Simulation summary

crystal  case  method  remark  passivation reaction energy (negative if exothermic) exchanging atoms with fcc Al, hcp Zr and hcp Hf (Fermi level at mid-gap of orthorhombic Hf0.5Zr0.5O2) [eV]
O vacancy with 2 Al in place of Zr and Hf beside it near the interface of orthorhombic Hf0.5Zr0.5O2(100) on amorphous SiO2  orthorhombic Hf0.5Zr0.5O2 side, distance to interface 1 = 0.7 Å  r2SCAN meta-GGA  one site in one model; not checked against measurements  3.61